## rhombohedral ordered W0.5Mo0.5B2 (R3m, no. 160), neutral antisite W on the Mo sublattice (W_Mo), 24-atom supercell, referenced to the pure elements
DFT (PBE) results
remark: doubtful: it includes the strain energy of another functional's geometry
ΔE_f: 0.28 eV

## trigonal MoSTe (P-3m1, no. 164), neutral Te self-interstitial (Te_i), 36-atom supercell, referenced to the pure elements
PBE+D3(BJ) results
remark: doubtful: the cells may differ in a second way, such as a distortion that only some of them made, so their differences needn't come from the stated change
ΔE_f: 1.82 eV

## TaVC (P3m1), neutral C vacancy, 27-atom cell, from the pure elements
SevenNet-l3i5 (machine-learned potential) results
ΔE_f: 2.20 eV

## trigonal ordered In0.75Ga0.25Se0.5S0.5 (P3m1, no. 156), neutral Se monovacancy (V_Se) (site 2 of 2), 32-atom supercell, referenced to the pure elements
DFT-LDA results
remark: doubtful: it includes the strain energy of another functional's geometry
ΔE_f: 2.19 eV

## tetragonal BiCuOSe (P4/nmm, no. 129), neutral O monovacancy (V_O), 32-atom supercell, referenced to the pure elements
SevenNet-0 (machine-learned potential) results
ΔE_f: 3.61 eV

## monoclinic ordered Zr0.5Ti0.5Se2 (P2/m, no. 10), neutral Se self-interstitial (Se_i), 24-atom supercell, referenced to the pure elements
PBE+D3(BJ) results
ΔE_f: 2.23 eV

## trigonal MgO3Zn2 (P31m, no. 157), neutral antisite Mg on the Zn sublattice (Mg_Zn) (site 2 of 2), 36-atom supercell, referenced to the pure elements
MACE-MPA-0 (machine-learned potential) results
ΔE_f: -2.37 eV

## monoclinic GeN2OSi (Cm, no. 8), neutral O monovacancy (V_O) (next to 2 Si), 30-atom supercell, referenced to the pure elements
SevenNet-l3i5+D3(BJ) (machine-learned potential) results
ΔE_f: 6.07 eV

## half-Heusler PdSbY, neutral Sb monovacancy (V_Sb), 24-atom supercell, referenced to the pure elements
DFT (PBE) results
ΔE_f: 3.80 eV

## tetragonal AgLaOS (P4/nmm, no. 129), neutral O monovacancy (V_O), 32-atom supercell, referenced to the pure elements
SevenNet-l3i5 (machine-learned potential) results
ΔE_f: 5.34 eV

## zinc blende CdO, neutral Cd self-interstitial (Cd_i), supercell of 32 atoms, under oxygen-rich conditions
DFT (PBE) results
ΔE_f: 3.59 eV

## tetragonal ordered AlSb0.5As0.5 (P-4m2, no. 115), neutral antisite Sb on the As sublattice (Sb_As), 32-atom supercell, referenced to the pure elements
SevenNet-0+D3(BJ) (machine-learned potential) results
ΔE_f: 0.67 eV

## NbNi3 (Pmmn), neutral Ni vacancy (site 1 of 2), 32-atom cell, Ni-rich
r2SCAN meta-GGA results
remark: doubtful: it includes the strain energy of another functional's geometry
ΔE_f: 1.48 eV

## Sb2Te3, neutral Te monovacancy (V_Te) (6-fold site) in a sheet, 45-atom supercell at -2% equibiaxial in-plane strain, antimony-rich environment
RPBE results
remark: doubtful: it includes the strain energy of another functional's geometry
ΔE_f: 1.10 eV

## Pb2CdS2Se (P3m1), neutral S vacancy (next to 6 Pb), 24-atom cell, from the pure elements
PET-OMAD-S (machine-learned potential) results
ΔE_f: 2.05 eV

## orthorhombic MgO4Sn3 (Pmm2, no. 25), neutral O monovacancy (V_O) (next to 2 Mg and 2 Sn), 32-atom supercell, referenced to the pure elements
PBEsol+D3(BJ) results
remark: doubtful: it includes the strain energy of another functional's geometry
ΔE_f: 4.77 eV